{"compound": "AgGa2Se4", "space_group": "P-42m", "method": "r2SCAN+rVV10", "average interband ε₂ between 800 and 2500 nm": 2.2}
{"compound": "Ti2WGe6", "space_group": "C222", "method": "r²SCAN", "average interband ε₂ between 800 and 2500 nm": 30}
{"compound": "YTi4Rh5", "space_group": "P4/mmm", "method": "r²SCAN", "average interband ε₂ between 800 and 2500 nm": 37}
{"compound": "CuZn3", "space_group": "Pmmn", "method": "r²SCAN", "average interband ε₂ between 800 and 2500 nm": 3.9}
{"compound": "Sr2Al7Si", "space_group": "P-4m2", "method": "r²SCAN", "average interband ε₂ between 800 and 2500 nm": 24}
{"compound": "La2TiPt3Si4", "space_group": "P-4m2", "method": "r²SCAN", "average interband ε₂ between 800 and 2500 nm": 27}
{"compound": "La4IrPSe2", "space_group": "P2/m", "method": "r2SCAN+rVV10", "average interband ε₂ between 800 and 2500 nm": 7.1}
{"compound": "Sc5Se5S2", "space_group": "C2/m", "method": "r²SCAN", "average interband ε₂ between 800 and 2500 nm": 4.4}
{"compound": "Sc3WB7", "space_group": "Cmcm", "method": "r²SCAN", "average interband ε₂ between 800 and 2500 nm": 29}
{"compound": "Y2Au4CdIn", "space_group": "P4/mmm", "method": "r²SCAN", "average interband ε₂ between 800 and 2500 nm": 38}
{"compound": "AuGe2SiP4", "space_group": "Fmm2", "method": "r²SCAN", "average interband ε₂ between 800 and 2500 nm": 4.9}
{"compound": "Y2NiB10", "space_group": "Pbam", "method": "r²SCAN", "average interband ε₂ between 800 and 2500 nm": 19}
{"compound": "MgIr2Sn", "space_group": "P4/mmm", "method": "r²SCAN", "average interband ε₂ between 800 and 2500 nm": 29}
{"compound": "Nb2Ni3Ir3", "space_group": "Pmmm", "method": "r²SCAN", "average interband ε₂ between 800 and 2500 nm": 46}
{"compound": "Zr3AuAl3", "space_group": "Cmcm", "method": "r²SCAN", "average interband ε₂ between 800 and 2500 nm": 33}
{"compound": "La2YMgC", "space_group": "P4/mmm", "method": "r²SCAN", "average interband ε₂ between 800 and 2500 nm": 24}
{"compound": "Ti2SnC MAX phase", "method": "r²SCAN", "average interband ε₂ between 800 and 2500 nm": 26}
{"compound": "Sc3IrGa3Si2", "space_group": "P-62m", "method": "r²SCAN", "average interband ε₂ between 800 and 2500 nm": 16}
{"compound": "TiTeS", "space_group": "P21/m", "method": "r2SCAN+rVV10", "average interband ε₂ between 800 and 2500 nm": 21}
{"compound": "Li5Pd6Ge", "space_group": "Cmmm", "method": "r²SCAN", "average interband ε₂ between 800 and 2500 nm": 42}
{"compound": "NiSi", "space_group": "Pmmn", "method": "r²SCAN", "average interband ε₂ between 800 and 2500 nm": 21}
{"compound": "Y3RhPd2In3", "space_group": "P-62m", "method": "r²SCAN", "average interband ε₂ between 800 and 2500 nm": 33}
{"compound": "Sc3Ru2Zn", "space_group": "P-3m1", "method": "r²SCAN", "average interband ε₂ between 800 and 2500 nm": 44}
{"compound": "Fe5Ni3", "space_group": "Fmmm", "method": "r²SCAN", "average interband ε₂ between 800 and 2500 nm": 27}
{"compound": "Ta2Ni4Zn3", "space_group": "P-3m1", "method": "r²SCAN", "average interband ε₂ between 800 and 2500 nm": 27}
{"compound": "Sc8CP3S3", "space_group": "R-3m", "method": "r²SCAN", "average interband ε₂ between 800 and 2500 nm": 10}
{"compound": "Nb2MoCr", "space_group": "P4/mmm", "method": "r²SCAN", "average interband ε₂ between 800 and 2500 nm": 50}
{"compound": "Sr2PdSn8", "space_group": "P4/mmm", "method": "r²SCAN", "average interband ε₂ between 800 and 2500 nm": 84}
{"compound": "Cu2ZrIn", "space_group": "P63/mmc", "method": "r²SCAN", "average interband ε₂ between 800 and 2500 nm": 19}
{"compound": "ScRhGe", "space_group": "Pnma", "method": "r²SCAN", "average interband ε₂ between 800 and 2500 nm": 29}
{"compound": "Ba2AuAl4Ge3", "space_group": "P-4m2", "method": "r²SCAN", "average interband ε₂ between 800 and 2500 nm": 33}
{"compound": "ZrCuInGa", "space_group": "Pmmm", "method": "r²SCAN", "average interband ε₂ between 800 and 2500 nm": 20}